Computed values

At the r2SCAN level, Pt2YLi3 (C2/m) shows a mass density of 8.24 g/cm3, a signed distance to the hull of all other phases (positive above) of 22 meV per atom, an atomisation energy per atom of 4.09 eV/atom and an electronic density of states at the Fermi level N(EF) of 0.36 per eV per atom.